short-circuited Mo(110)/Hf0.5Zr0.5O2(001)/Mo(110) capacitor with a polar Pca2_1 film, 8 cation planes thick, ordered alloy, bcc Mo strained to fit the film, abrupt single-domain model, polarization counted from cubic fluorite, with Y in place of all the outermost cations and 1/2 O removed for each outermost cation at its top interface, polarized away from the top interface | RPBE on r2SCAN+rVV10 geometries (remark: the same calculation in HSE06 missed its lab check) | φ_Bn at the interface where P points from the electrode into the film: 2.80 eV | Φ_n (P pointing toward the interface): 1.19 eV | p-type Schottky barrier with polarisation pointing away from the interface: 1.33 eV | hole injection barrier at the electrode to which the polarization points: 2.94 eV
In-Ga-Zn oxide (amorphous, 1:1:2 metal atomic ratio), Zn atom (bonded to 3 O at 1.92 to 2.08 Å), defect-free, quenched sample 2 | r2SCAN with semicore states (remark: such values missed their lab check; a learned potential made the glass) | electric quadrupole interaction constant C_Q(⁶⁷Zn): 33.3 MHz
first transition state in the aqueous cleavage of the Si-N bond of Si(OH)3-NHSiH3 (a cluster model of silicon nitride) by two HF, 3 further explicit waters, etchant at 1 mol/L, its parts already together, associative path; at this point: Si-F forms and H transfer | ωB97M-V/SMD//B3LYP-D4 | Si(central)–N(leaving) Wiberg index: 0.50 | IAO partial charge of the central Si: 1.89 e | charge of the departing N atom in the intrinsic atomic orbital basis: -0.94 e | Wiberg index of the developing Si···F bond: 0.17
gas-phase reaction Cu(acac)(N2) → Cu(acac) + N2, acac: acetylacetonato | ωB97M(2)//PBE0-D3(BJ) (remark: this method missed its lab check) | bond strength as the dissociation enthalpy at T = 298 K: 88.3 kJ mol⁻¹
Mo(NMe2)4 adsorbed on amorphous Al2O3 with 7.2 OH per nm², coverage 0.90 per nm², intact | rev-vdW-DF2//r2SCAN+rVV10 (remark: not checked against measurements; one small patch, and a learned potential made the glass; the surface is metastable, as it has a lower form; at best metastable, as a reacted form is lower in r2SCAN+rVV10) | ΔE_ads (negative means binding): -1.16 eV
β-Si3N4(0001) with 6.0 NH2 and 6.0 NH per nm², reaction N-Si(SiCl3)Cl2* + NH3 → N-Si(SiCl3)Cl(NH2)* + HCl (co-reactant's ligand exchange; following N-H* + Si2Cl6 → N-Si(SiCl3)Cl2* + HCl; the grafted Si is bonded to one NH of the surface; SiCl3 = trichlorosilyl), 1.50 nm² cell | r2SCAN+rVV10 (remark: this method missed its lab check on barriers; the saddle may be that of another motion) | activation energy with respect to the adsorbed reactant: 0.68 eV | ΔE_TS with reactants at infinite separation as reference: 0.09 eV | reverse barrier from an intermediate: 0.41 eV | max(E_j − E_i) over all states i and later states j of the reaction path, including the desorbed state: 0.99 eV
Zr5AgIn3 (P63/mcm, No. 193), r2SCAN structure | r2SCAN + SOC + Boltzmann transport with a constant mean free path (remark: the same calculation in r2SCAN missed its lab check; so anisotropic that a polycrystal's value can lie far from the mean) | 1/(e·abs(mean R_H)) at 295 K: 2.74 ×10²² cm⁻³ | Hall mobility at 295 K normalized to a 1 nm mean free path: 1.24 cm²/(V s)
H adsorbed on clean Pt(111), coverage 3.7 nm⁻², 0.80 nm² cell | rev-vdW-DF2//r2SCAN+rVV10 (remark: r2SCAN+rVV10 missed its lab check on level shifts; r2SCAN+rVV10's magnetism here may be an artefact) | electronic work function: 5.75 eV | change in work function from the unmodified surface: -0.17 eV
a-InZnO (In:Zn = 1:5), Zn atom (neighbours O at 1.93, 1.99, 2.00 and 2.04 Å; H at 1.82 Å; nearest metal Zn at 2.86 Å; 1.82 Å from the defect) at interstitial H (charge 0; as H on metal; nearest metals Zn at 1.7 Å, Zn at 1.8 Å, Zn at 2.1 Å, Zn at 3.0 Å and Zn at 3.1 Å) | LAK on r2SCAN geometries (remark: a learned potential made the glass; the structure isn't a minimum in HSE06; the isotropic part lacks core polarization; this form is never the stable one in HSE06) | Fermi contact term a_iso for ⁶⁷Zn: -41.6 MHz | ⁶⁷Zn hyperfine tensor eigenvalue closest to zero: -27.6 MHz | intermediate-magnitude ⁶⁷Zn A-tensor principal component: -40.0 MHz | principal value of A(⁶⁷Zn) with the largest magnitude: -57.1 MHz
GaN in the zinc blende structure with beryllium occupying 12.5% of the cation sites and compensating vacancies at 4.17% of the nitrogen sites, stress-free, one quasi-random Ga42Be6N46 cell | HSE06 on r2SCAN+rVV10 geometries (remark: not checked against measurements) | valence-band maximum relative to that of the wurtzite phase, aligned at the anions: -0.11 eV | LUMO level relative to the wurtzite phase's LUMO, aligned at the anions: -0.17 eV
the aqueous cleavage of the Si-O bond of Si(OH)F2-OSiH3 (a cluster model of SiO2) by acetic acid, 3 further explicit waters, etchant at 1 mol/L, associative path | LC-ωPBE-D3(BJ)/SMD//B3LYP-D4 (remark: this method missed its lab check; in ωB97M-V/SMD it lies below a neighboring minimum, so is no barrier from that side) | Gibbs free energy of the first transition state (Si-O bond formation) relative to the separated reactants at 25 °C: 35.3 kJ mol⁻¹
a free-standing (112) film of 4 cation layers cut from tetragonal (P42/nmc) HfO2, indexed on a 3.6 × 3.6 × 5.2 Å cell, bare | r2SCAN+rVV10 (remark: not checked against measurements; the film left that phase as it relaxed, and what it became depends on the search) | excess normal force per unit width per face along the 5.04 Å cell edge (positive in tension): -6.96 N/m | half the slab's total excess 2D stress perpendicular to the 5.04 Å lattice vector (tensile positive): 8.79 N/m | magnitude of the excess stress σ_xy per face (x along the 5.04 Å cell edge): 0.02 N/m
a-SiO2 with a surface OH coverage of 4.1 per nm², reaction O-[C3H9Si]* + AlMe2(OiPr) → O-AlMe(OiPr)* + [C3H9Si]Me (AlMe2(OiPr) = isopropoxodimethylaluminium) at a full inhibitor layer of (dimethylamino)trimethylsilane (bound by SiMe3(NMe2) + H* → SiC3H9* + C2H7N; 2.8 per nm²), less one molecule per cell,, 1.45 nm² cell, gas at 10 Pa | transition-state theory on ωB97M-V//r2SCAN+rVV10 (remark: not checked against measurements; one patch of a glass that a learned potential made; the slab has a lower form; with estimated vibrations) | log10 of the rate constant from the adsorbed state in s⁻¹ at 250 °C: -2.8
gas-phase dissociative electron attachment e⁻ + MgH(NHMe) → Mg(NHMe)⁻ + H | B2GP-PLYP-D3(BJ)//ωB97X-D3(BJ) (remark: not checked against measurements) | thermochemical threshold E_th(0 K): 1.88 eV
W (110), bare, inhibitor layer of 1,3-dimethylimidazol-2-ylidene (bound by IMe → C5H7N2* + ½ H2), 1.48 nm² cell, 0.7 molecules per nm² | r2SCAN+rVV10 | fraction of the surface shadowed by the molecules' van der Waals spheres: 0.25 | maximum gap diameter, d_max: 7.9 Å | average height of each molecule's highest atom above the surface: 4.2 Å
NiAl (Pm-3m, No. 221), in shear on (123) along [-1-11], other stresses relaxed | GGA-PBEsol (remark: not checked against measurements) | critical engineering shear strain at the stress peak: 38.5 %
an isolated pair of neutral V and Ge atoms, lowest electronic state found, relative to the separate atoms | scalar-relativistic MP2 (remark: not checked against measurements) | energy relative to the separated atoms at R = 1.4 Å: 15.72 eV | energy relative to the separated atoms at R = 1.5 Å: 9.267 eV | energy relative to the separated atoms at R = 1.6 Å: 5.777 eV | energy relative to the separated atoms at R = 1.8 Å: 0.955 eV | energy relative to the separated atoms at R = 2 Å: -0.295 eV
Cl atom transfer from adsorbed SiH2Cl to the Si-terminated (112) surface of tetragonal MoSi2, leaving SiH2* | harmonic transition-state theory on r2SCAN+rVV10//rev-vdW-DF2 (remark: the same calculation in rev-vdW-DF2 missed its lab check on barriers; the saddle is mainly another motion than the bond's breaking) | log10 k_f(200 °C) in s⁻¹: 3.8 | log10 k_f(300 °C) in s⁻¹: 5.2 | log10 k_f(400 °C) in s⁻¹: 6.2 | lg(k_rev/s⁻¹) at 300 °C, site-normalised, unit coverages: 0.6
gaseous Ge(OH)2, name: dihydroxogermanium | ωB97M-V//ωB97X-D3(BJ) (remark: not checked against measurements) | VIE: 10.26 eV | adiabatic ionization energy: 9.72 eV | EA (adiabatic): 0.04 eV | first VDE of the corresponding monoanion: 0.48 eV
isolated slab with 6 metal-atom layers built from bulk P42/nmc Hf0.5Zr0.5O2 in the (110) orientation, indexed on a 3.6 × 3.6 × 5.2 Å cell, Hf and Zr in alternate planes, with 1 H2O taken up on each face per 26 Å² cell | one-shot HSE06 on r2SCAN+rVV10 orbitals and geometries (remark: the same calculation in r2SCAN+rVV10 missed its lab check; it may have no barrier to the lower form; only metastable) | E_surf (mean of both faces, relative to the crystal and free H2O at 0 K): 0.8 J/m2 | reaction energy per H2O taken up by the bare film (negative if exothermic): -1.735 eV
wurtzite ZnO (P63mc), Cu on Zn's site next to a vacancy of Zn, charge -2, spin 1/2, about Cs symmetry, nucleus: O with 3 Zn at 1.95 to 1.96 Å and 1 Cu at 2.08 Å, 2.08 Å from the atom with the most spin, mean of 2 alike | PBEsol on HSE06 geometries | Fermi contact hyperfine coupling a_iso of ¹⁷O: -25.4 MHz | ¹⁷O axial hyperfine parameter b with A∥ = a + 2b: -9.55 MHz | C_Q(¹⁷O): 0.66 MHz | N↑ − N↓ in the atom's Voronoi cell: 0.056 electrons
β-Sn (114)[1-10] symmetric tilt grain boundary | r²SCAN (remark: r2SCAN puts another bulk phase lower; a lower structure may exist; may depend on the cell's size) | minimum Sn-Sn separation: 2.95 Å
the aqueous conversion of [Zn(C6H5O7)(H2O)3]⁻ (octahedral, singlet, ligand bound by 1 alcohol OH and 2 carboxyl O, protonated at coordinated alcohol O) to [Zn(C6H5O7)(H2O)4]⁻ (octahedral, singlet, ligand bound by 1 alcohol OH and 1 carboxyl O, protonated at coordinated alcohol O), balanced by liquid water; ligand, in any protonation state: citrate | ωB97M-V/SMD//B3LYP-D4 with 12 explicit outer waters and a learned potential's vibrations (remark: not checked against measurements; unsure by about 10 kJ/mol) | ΔG° at 25 °C: 10.0 kJ mol⁻¹
the gas-phase reaction SnCl3(NHtBu) → SnCl3 + NHtBu | r2SCAN-D4//PBE0-D3(BJ) (remark: not checked against measurements) | bond strength as the dissociation enthalpy at T = 298 K: 253.0 kJ mol⁻¹